Q: What does r²SCAN give for NaFeNb2O6 (space group P42/nmc, tetragonal)?
A: The heat of formation is -2.44 eV per atom.

Task: estimate the r2SCAN+rVV10 result for ZnHfO3 (space group R-3c, rhombohedral).
Answer: heat of formation -2.90 eV per atom

Task: estimate the r2SCAN+rVV10 result for Mo3B2S9 (space group P-62m).
Answer: heat of formation -0.78 eV per atom

Task: estimate the r2SCAN+rVV10 result for BeCl2 (space group P42/nmc, tetragonal).
Answer: heat of formation -1.68 eV per atom
In experiments on BeCl2 (phase not stated), the formation enthalpy is -490.4 kJ/mol (298.15 K).